Simulation summary

With DFT (r2SCAN), we obtain for BaAg2SiO3Se [Cmm2, No. 35] (+2% biaxial strain in (100), no Poisson relaxation) a CBM effective mass of 0.35 m_0.
Calculations on cubic KCdF3 (with the lattice vectors of RbCdF3) with r²SCAN+rVV10 (remark: doubtful) yield an orientationally averaged effective hole mass (harmonic average) of 1.023 m_0.
With DFT-PBEsol, we obtain for PbVO3 [P21/m] a magnetization M of 0.20 μB/atom.
With MS2, we obtain for the barium strontium rhodium hydride BaSrRhH5 [Imm2, No. 44] (uniaxial [100] strain of +2.4%) a theoretical energy band gap of 0.57 eV.
Calculations on UFe2Ge2 [I4/mmm] (+2% uniaxial strain along [001]) with SevenNet-0 (machine-learned potential) yield a volume per atom of 15.7 A^3/atom.
Calculations on the magnesium hafnium nitride MgHf3N4 [I4/mmm, No. 139] with MACE-MPA-0 (machine-learned potential) yield a C44 of 135.3 GPa, a Poisson's ratio from the Hill-averaged bulk and shear moduli of 0.253, a polycrystalline P-wave velocity of 6.086 km s⁻¹, a S-wave velocity of the polycrystalline material of 3.500 km s⁻¹ and a Θ_D (elastic) of 516.0 K.
With r²SCAN+D3(BJ), we obtain for C6H14N2 [P21/c, No. 14] ((001)-plane biaxial strain: +1.5%) an orientationally averaged effective hole mass (harmonic average) of 2.237 m_0.
Calculations on intermetallic ScNiGa [P-62m, No. 189] with SevenNet-l3i5 (machine-learned potential) yield a bulk elastic modulus of 105 GPa.